PBE gives Ba2Hf2Se3Te3 in P-6m2, no. 187 (at 4 GPa) a volume of 29.3 Å³ per atom.

r²SCAN gives TaNbO4 in Cmmm, no. 65 (at 20 GPa) a volume of 11.0 Å³ per atom.

optB88-vdW gives NaCuF2 in P4/mmm a volume of 12.3 Å³ per atom.

PET-OMat-S (machine-learned potential) gives In2Au2SbAs2P in Pmm2, no. 25 a volume of 27.3 Å³ per atom.